[PBEsol on HSE06 geometries] beta-Si3N4, Sb_N defect, charge -1, spin 1/2, on the N site with 3 Si at a mean 1.74 Å, about Cs symmetry, nucleus: Si with 4 N at 1.68 to 1.75 Å, 3.1 Å from the atom with the most spin, mean of 2 alike (remark: this charge is never the stable one; the isotropic part lacks core polarization): ²⁹Si isotropic hyperfine coupling constant = -108 MHz, anisotropic part b of the silicon-29 hyperfine interaction (where A∥ = a + 2b) = -5.43 MHz